Formula  Symmetry  System  experiment  Functional  Remark  Result
ScIn$_{3}$GaN$_{5}$  R3m, No. 160  neutral V$_{\mathrm{N}}$ defect (next to 3 In and 1 Sc), 30-atom host supercell, chemical potentials taken from the elemental phases  -  HSE06  doubtful: it includes the strain energy of another functional's geometry  formation energy 1.98 eV
chalcopyrite CuGaSe2  I-42d  Pt substituting for Cu, 10% Pt  -  r2SCAN  -  net spin moment of the cell 1 μB; largest spin moment on one atom 0.406 μB
Sc$_{2}$Hf$_{2}$N$_{3}$  C2/m, No. 12  -  -  PBEsol  -  density of states within about 0.2 eV of the Fermi level 0.295 states/eV per atom; shear modulus (Hill average) 133.1 GPa; Young's modulus (Hill average) 324.1 GPa; Poisson's ratio (Hill average) 0.217; longitudinal speed of sound in a polycrystal 6.420 km/s; transverse speed of sound in a polycrystal 3.859 km/s
zincblende MgSe  -  -  band gap = 4.0 eV (zincblende)  DD-r2SCANH  -  theoretical widest gap near the Fermi level 4.654 eV; theoretical gap between filled and empty levels 4.654 eV
Sc$_{2}$MnGe$_{2}$  P4/mbm, No. 127  -  -  PBEsol+DMFT  not the ground state  theoretical band gap 0.00 eV
Ag$_{3}$AuSb$_{4}$Te$_{4}$  Cm, No. 8  -  -  PET-OMat-S (machine-learned potential)  -  shear modulus (Hill average) 14.01 GPa; Young's modulus (Hill average) 36.11 GPa; highest zone-centre vibration of the computed cell 167.6 cm⁻¹; energy of mixing from AgSbTe and AuSbTe in the C2/m structure 2.366 meV/atom; Poisson's ratio (Hill average) 0.289; longitudinal speed of sound in a polycrystal 2.567 km/s
ordered PtSe$_{1.2}$Te$_{0.8}$  P3m1, No. 156  S$_{\mathrm{Se}}$ defect (site 4 of 6), 1/18 substitution  -  PET-OMAD-S (machine-learned potential)  doubtful: it includes the strain energy of another functional's geometry  substitution energy 0.10 eV
CaAg$_{3}$Ga$_{3}$  P2$_{1}$/m, No. 11  (010) face, 4.4 Å thick  -  HSE12s  -  work function 3.94 eV
Ca$_{2}$RhPdN  P4/mmm, No. 123  neutral V$_{\mathrm{Pd}}$ defect, periodic cell with 40 atoms  -  optPBE-vdW  doubtful: the average over energy may be far from the value at the Fermi level itself, and can even change the other way  density of states within about 0.4 eV of the Fermi level 0.429 states/eV per atom
beta-MgMoO4  C2/m  Cr substituting for Mg (site 1 of 2), 1 in 4  -  r2SCAN+rVV10  -  net spin moment of the cell 4 μB; largest spin moment on one atom 3.056 μB
Cu$_{2}$HgGeSSe$_{3}$  Cm, No. 8  (010) face, 16.1 Å thick  -  PBEsol  -  electron affinity 4.94 eV
MgHfZrIn  Pmmm  -  -  r2SCAN  -  density 7.883 g/cm³; mean distance to the nearest neighbour 3.102 Å; mean distance from Zr to its 12 nearest neighbours 3.123 Å; mean distance from Hf to its 12 nearest neighbours 3.123 Å
α-Ti$_{2}$O$_{3}$  -  -  -  HSE06  -  density of states within about 0.4 eV of the Fermi level 0.136 states/eV per atom
AuBi  -  (10$\bar{1}$0) thin film, approximately 12 Å thick  -  LDA  -  density of states within about 0.2 eV of the Fermi level 0.394 states/eV per atom
Hf5S7Se3  Cm  sheet, 2 layers  -  HISS  -  ionization energy 6.92 eV
ordered Na$_{0.8}$Li$_{0.2}$I  Immm, No. 71  (100) face, 8.9 Å thick  -  r2SCAN  -  ionization energy 5.96 eV
A15 Nb$_{3}$Sn  -  Mo$_{\mathrm{Sn}}$ defect, 1/8 substitution  -  PBEsol  -  density of states within about 0.4 eV of the Fermi level 1.012 states/eV per atom
Sn3S4Se2  C2/m  sheet, 1 layer  -  SevenNet-l3i5+D3(BJ) (machine-learned potential)  -  cleavage energy 0.33 J/m2
Mg$_{2}$Ag$_{2}$In  P4/mbm, No. 127  (100) face, 11.3 Å thick  -  HISS  doubtful: it includes the strain energy of another functional's geometry  surface energy 0.85 J/m2
Y2Pt3PdGa2  P3m1  neutral Ga-on-Pd antisite, 32-atom cell, from the pure elements  -  PET-MAD-S 1.6 (machine-learned potential)  -  formation energy 0.56 eV
Na$_{3}$CoO$_{2}$  P4$_{2}$/mnm, No. 136  (100) face, 13.9 Å thick  -  HISS  -  net magnetic moment 0.33 μB/atom
InSn2  -  (001) film, about 7 Å thick, with Si for the outermost Sn  -  PBEsol  doubtful  work function 4.67 eV
ordered CdS$_{0.6}$Se$_{0.4}$  C2, No. 5  neutral Se$_{\mathrm{S}}$ defect (site 1 of 2), 30-atom host supercell, chemical potentials taken from the elemental phases  -  r2SCAN  -  formation energy 0.14 eV
Ta$_{2}$NiAl$_{3}$  R$\bar{3}$m, No. 166  Pb$_{\mathrm{Al}}$ defect, 1/12 substitution  -  optB88-vdW  -  density of states within about 0.4 eV of the Fermi level 0.501 states/eV per atom
YFe$_{2}$Ge$_{2}$  I4/mmm, No. 139  Ru$_{\mathrm{Fe}}$ defect, 1/10 substitution  -  PBEsol  doubtful  substitution energy -0.19 eV
Cs$_{2}$NaTiBr$_{6}$  Fm$\bar{3}$m, No. 225  (110) face, 11.5 Å thick  -  HSE06  -  largest spin moment on one atom 0.916 μB
YSc$_{2}$ZrSb$_{2}$  I4mm, No. 107  neutral V$_{\mathrm{Zr}}$ defect, 30-atom host supercell, chemical potentials taken from the elemental phases  -  WC  doubtful: it includes the strain energy of another functional's geometry  formation energy 1.76 eV
NaLiBe$_{2}$P$_{2}$  P$\bar{3}$m1, No. 164  neutral V$_{\mathrm{Na}}$ defect, 54-atom host supercell, chemical potentials taken from the elemental phases  -  PBEsol+D3(BJ)  doubtful: it includes the strain energy of another functional's geometry  formation energy 2.65 eV
GaS  R$\bar{3}$m, No. 166  Si$_{\mathrm{S}}$ defect, 1/14 substitution  -  DD-r2SCANH  -  theoretical gap between filled and empty levels 1.327 eV
Sr$_{6}$LiMgPd$_{6}$  C2/m, No. 12  -  -  optB88-vdW  doubtful: it includes the strain energy of another functional's geometry  formation energy -0.59 eV/atom
TiRuIrAl  -  (110) thin film, approximately 11 Å thick, with Tl on the outermost Al sites  -  r2SCAN  -  work function 4.32 eV
EuHBr  P4/nmm  -  -  LDA (VWN)  -  largest spin moment on one atom 6.832 μB